monoclinic RhSbP [P2_1/c] was studied in r²SCAN, where its occupation n_3p per P atom equals 3.5 and its occupied P 3p band centre relative to the VBM equals -3.84 eV. Within r²SCAN, orthorhombic Ba2PtAg intermetallic [Amm2] is found to have an occupation n_5p per Ba atom of 6.0, an occupied Ba 5p band center relative to the Fermi level of -14.20 eV, an occupation n_5d per Pt atom of 9.5, an occupied Pt 5d band center relative to the Fermi level of -2.57 eV, an occupation n_4d per Ag atom of 9.9 and an occupied Ag 4d band center relative to the Fermi level of -5.20 eV.